Calculated properties

Compound	Case	Theory	Remark	Result
host In-O bond close to the interface of an amorphous HfO2 film on amorphous InGaZn4O7	0.7 Å into the amorphous InGaZn4O7 from interface 2, total charge 0, reaction: among the atoms of In-O + HF, a step that breaks Ga-F, Zn-O, Zn-O, Zn-O, O-Hf, Hf-O, Hf-O and O-H and forms Zn-F, Zn-O, Zn-O, O-Hf, O-Hf, Hf-O, Hf-O and O-H	r2SCAN	one path at one site in one model; an end point may not be fully relaxed; may include a change elsewhere in the stack; not checked against measurements	energy of the initial state relative to the neutral site alone and HF in the gas -1.01 eV; energy of the final state relative to the neutral site alone and HF in the gas -0.84 eV
ordinary Si-Si bond close to the interface of SiO2 with Si0.5Ge0.5(001) coherently strained to Si	1.6 Å into the Si0.5Ge0.5 from interface 1, total charge 0, reaction: Si-Si + HF → Si-F + H-Si	RPBE	one path at one site in one model; not checked against measurements	energy of the initial state relative to the neutral site alone and HF in the gas 0.14 eV; energy of the transition state relative to the neutral site alone and HF in the gas 1.99 eV